SiO2 (I41/amd), started as anatase / MACE-MPA-0+D3(BJ) (machine-learned potential) / formation enthalpy -2.82 eV per atom; vs measured: SiO2 (low-temperature quartz, P3121): formation enthalpy -3.149 eV/atom (298 K)
In2Ga2SSe5 (Cm) / PET-MAD-S 1.6+D3(BJ) (machine-learned potential) / formation enthalpy -0.64 eV per atom
triclinic C<sub>8</sub>H<sub>10</sub>ClNO (P-1) / DFT-LDA (remark: doubtful: it includes the strain energy of another functional's geometry) / formation enthalpy -0.33 eV per atom
tetragonal Cs<sub>2</sub>MgSnTe<sub>4</sub> (I-42m) / DFT (PBEsol) / formation enthalpy -0.75 eV per atom
CdZr2Mo (P4/mmm) / WC (remark: doubtful: it includes the strain energy of another functional's geometry) / formation enthalpy -0.14 eV per atom
rhombohedral GeNaP (R3m) / PET-OMat-S (machine-learned potential) / formation enthalpy -0.30 eV per atom
tetragonal In<sub>2</sub>O<sub>4</sub>Sr (I4/mmm) / r2SCAN+D3(BJ) / formation enthalpy -2.13 eV per atom
trigonal Ag<sub>4</sub>Bi<sub>2</sub>CsLi (P3m1) / MACE-MPA-0 (machine-learned potential) / formation enthalpy -0.11 eV per atom
trigonal Co<sub>2</sub>O (P-31m) / r2SCAN meta-GGA (remark: doubtful) / formation enthalpy -0.37 eV per atom
tetragonal AgO<sub>4</sub>S (I-4) / DFT (PBEsol) / formation enthalpy -0.98 eV per atom
monoclinic BaLiS<sub>3</sub>Y (P2<sub>1</sub>/m) / r2SCAN meta-GGA / formation enthalpy -2.25 eV per atom
monoclinic HfSe<sub>6</sub>Ti<sub>2</sub> (C2/m) / DFT-LDA (remark: doubtful: it includes the strain energy of another functional's geometry) / formation enthalpy -0.92 eV per atom